Computed values

Calculations on hole-type charge carriers in NaCuTe in P4/nmm with r2SCAN+SOC yield a highest power factor over relaxation time (300 K) of 7.6 ×10¹⁰ W/(m K² s), a highest power factor over relaxation time (600 K) of 24 ×10¹⁰ W/(m K² s) and a highest power factor over relaxation time (900 K) of 43 ×10¹⁰ W/(m K² s).
Calculations on titanyl fluoride in C222<sub>1</sub> with r2SCAN and r2SCAN+rVV10 yield a static dielectric constant of 22.8.
With r²SCAN, we obtain for Y2O2(O2) in C2/m a nearest neighbours (O–O) of 1.48 Å and a nearest neighbours (Y–O) of 2.24 Å.
Calculations on K<sub>2</sub>CdP<sub>2</sub>O<sub>7</sub> in C2/c with r²SCAN yield a rms displacement at 298 K (K, a) of 0.124 Å, a rms displacement at 298 K (K, b) of 0.106 Å, a rms displacement at 298 K (K, c) of 0.153 Å, a rms displacement at 298 K (Cd, a) of 0.089 Å, a rms displacement at 298 K (Cd, b) of 0.091 Å and a rms displacement at 298 K (Cd, c) of 0.089 Å.
With r²SCAN, we obtain for KEuPdO<sub>3</sub> in C2/m a mean phonon frequency (K) of 138 cm-1, a mean phonon frequency (Eu) of 126 cm-1, a mean phonon frequency (Pd) of 196 cm-1 and a mean phonon frequency (O) of 362 cm-1.
With r2SCAN+SOC, we obtain for Zr<sub>2</sub>Ni<sub>2</sub>InSb in I-42d (remark: The undoped crystal's own electrons and holes change the coefficient by 10 μV/K or more up to 10¹⁹ per cm³ at 600 K and up to 10²⁰ at 900 K, and the second set's often at heavier doping and lower temperature too. Those values, of which some even have their sign reversed, hang on the gap, and on giving electrons and holes the same relaxation time. HSE06 gives these bands a gap of 0.58 eV) a undoped Seebeck coefficient (a, 300 K) of -258 μV/K, a undoped Seebeck coefficient (a, 600 K) of -162 μV/K, a undoped Seebeck coefficient (a, 900 K) of -155 μV/K, a undoped Seebeck coefficient (c, 300 K) of -697 μV/K, a undoped Seebeck coefficient (c, 600 K) of -436 μV/K and a undoped Seebeck coefficient (c, 900 K) of -330 μV/K.
With r²SCAN, we obtain for InGaO3 in R-3 (at 600 K) a lattice thermal conductivity of 5.4 W/(m K), an isotopically pure lattice thermal conductivity of 5.4 W/(m K), a lattice thermal conductivity in 100 nm grains of 3.8 W/(m K), a lattice thermal diffusivity of 1.6 mm²/s, an isochoric heat capacity of 3.47 MJ/(m³ K) and a heat capacity weighted anharmonic linewidth percent of frequency of 4.7.
With r²SCAN, we obtain for DyCoIn<sub>5</sub> in P4/mmm a vibrational free energy (50 K) of 21 meV/atom, a vibrational free energy (100 K) of 15 meV/atom, a vibrational free energy (200 K) of -11 meV/atom, a vibrational free energy (298 K) of -49 meV/atom, a vibrational free energy (600 K) of -208 meV/atom and a vibrational free energy (1000 K) of -480 meV/atom.